Calculated properties

With B2GP-PLYP-D3(BJ)//ωB97X-D3(BJ), we obtain for the gas-phase dissociative ionization e⁻ + Sc(vinyl)3 → Sc(vinyl)2⁺ + C2H3 + 2 e⁻ (remark: not checked against measurements) a thermochemical reaction threshold ΔE(0 K) of 9.19 eV. With CCSD(T)//ωB97X-D3(BJ), we obtain for the gas-phase dissociative ionization e⁻ + BMe3(OMe2) → BMe3⁺ + Me2O + 2 e⁻ (remark: not checked against measurements) a thermochemical reaction threshold ΔE(0 K) of 10.19 eV. Calculations on the gas-phase dissociative ionization e⁻ + Si(OMe)3(Me-amd) → Si(OMe)3⁺ + Me-amd + 2 e⁻ (Me-amd: N,N'-dimethylacetamidinato) with ωB97M-V//ωB97X-D3(BJ) (remark: not checked against measurements) yield a thermochemical reaction threshold ΔE(0 K) of 10.46 eV. With B2GP-PLYP-D3(BJ)//ωB97X-D3(BJ), we obtain for the gas-phase dissociative electron attachment e⁻ + P(NEtMe)2(OH) → P(NEtMe)2 + OH⁻ (remark: not checked against measurements) a thermochemical reaction threshold ΔE(0 K) of 2.35 eV. With PBE0-D3(BJ)//ωB97X-D3(BJ), we obtain for the gas-phase dissociative ionization e⁻ + MnCp(C2H4)(CO)2 → MnCp(C2H4)(CO) + CO⁺ + 2 e⁻ (remark: not checked against measurements; the double hybrid and the other functionals disagree; a ground state's spin is unsure) a thermochemical reaction threshold ΔE(0 K) of 15.42 eV. With PBE0-D3(BJ)//ωB97X-D3(BJ), we obtain for the gas-phase dissociative ionization e⁻ + GaMe3(thf) → GaMe2(thf) + CH3⁺ + 2 e⁻ (thf: tetrahydrofuran) (remark: not checked against measurements) a thermochemical reaction threshold ΔE(0 K) of 13.26 eV. Calculations on the gas-phase dissociative ionization e⁻ + PH2(hmds) → PH2 + hmds⁺ (rearranged) + 2 e⁻ (hmds: bis(trimethylsilyl)amido) with B2GP-PLYP-D3(BJ)//ωB97X-D3(BJ) (remark: not checked against measurements) yield a thermochemical reaction threshold ΔE(0 K) of 8.94 eV. Calculations on the gas-phase dissociative ionization e⁻ + Mg(OH)(Me-amd) → Mg(Me-amd)⁺ + OH + 2 e⁻ (Me-amd: N,N'-dimethylacetamidinato) with CCSD(T)//ωB97X-D3(BJ) (remark: not checked against measurements) yield a thermochemical reaction threshold ΔE(0 K) of 10.76 eV. Calculations on the gas-phase dissociative electron attachment e⁻ + AlCl2(dmae) → AlCl(dmae) + Cl⁻ (dmae: 2-dimethylaminoethoxo) with CCSD(T)//ωB97X-D3(BJ) (remark: not checked against measurements) yield a thermochemical reaction threshold ΔE(0 K) of 1.89 eV. With B2GP-PLYP-D3(BJ)//ωB97X-D3(BJ), we obtain for the gas-phase dissociative ionization e⁻ + MgCl(NMe2) → MgCl + NMe2⁺ (rearranged) + 2 e⁻ (remark: not checked against measurements) a thermochemical reaction threshold ΔE(0 K) of 8.56 eV. With r2SCAN-D4//ωB97X-D3(BJ), we obtain for the gas-phase channel e⁻ + Pt(CO)₂·C4H8O → Pt(CO)₂ + C4H8O•⁺ + 2 e⁻ (thf: tetrahydrofuran) (remark: not checked against measurements) a thermochemical reaction threshold ΔE(0 K) of 9.36 eV. Calculations on the gas-phase dissociative electron attachment e⁻ + Ge(allyl)Cl3 → Ge(allyl)Cl2⁻ + Cl with CCSD(T)//ωB97X-D3(BJ) (remark: not checked against measurements) yield a thermochemical reaction threshold ΔE(0 K) of 0.94 eV.